Computed values

Compound & Symmetry & Case & Method & Result \\
\hline
Cu2ZnSnS4 & Pmn21 & Zn 2p3/2 core level & HSE06 & E_B measured from E_VBM 1018.80 eV \\
dehydroxylated pyrophyllite (Al2Si4O11) & P-1 & Al 2p core level, reference: aluminium, in space group 225 & r²SCAN & E_B measured from E_VBM 72.70 eV; shift in binding energy 0.00 eV; initial-state BE shift -2.93 eV; final-state screening contribution to the chemical shift 2.93 eV \\
Ca2TiSiO6 & Fm-3m & Ti 2p3/2 core level & HSE06 & E_B measured from E_VBM 456.02 eV \\
AlTaO4 & C2/m & O 1s core level, reference: IrO2, in space group 136 & r²SCAN & E_B measured from E_VBM 528.26 eV; shift in binding energy -1.74 eV; initial-state BE shift -3.75 eV; final-state screening contribution to the chemical shift 2.01 eV \\